Computed values

## Mg2ZnO3 (magnesium zinc oxide) (space group P6_3/mmc)
PBE0 results
calculated direct gap Eg,dir: 5.057 eV

## ScTi6Nb intermetallic (space group P-6m2)
PBEsol results
heat of formation: 0.06 eV/atom